Formula, Space group, Case, Method, Result
GaAlSb2, "P-4m2, No. 115", "O interstitial, an ordered alloy", r²SCAN+rVV10, Bader charge of the O atom in charge state 0 -1.49 e; Bader charge of the O atom in charge state -2 -1.66 e
alpha-GeTe, R3m, O on Te's site, r²SCAN+rVV10, Bader charge of the O atom in charge state -3 -1.29 e; Bader charge of the O atom in charge state -4 -1.31 e